Simulation summary

* hydroxylated monoclinic ZrO2(001), with 7.5 bridging OH per nm²: r²SCAN ΔSCF on r²SCAN+rVV10 geometries (remark: its lab check passed, but had no case like this; its calibration, in a metal, may not carry over) Zr 3d5/2 core-electron binding energy (CEBE) in the slab interior at ~5 Å depth, referred to vacuum and anchored to one measured line 186.62 eV